Simulation summary

ωB97M-V with measured sublimation enthalpies predicts that the reaction RhCp(CO)2(g) + 25/2 O3(g) → Rh(s) + 5 CO2(g) + 2 CO(g) + 25/2 O2(g) + 5/2 H2O(g) (remark: this method missed its lab check) has an enthalpy of reaction at 298 K of -50.84 eV.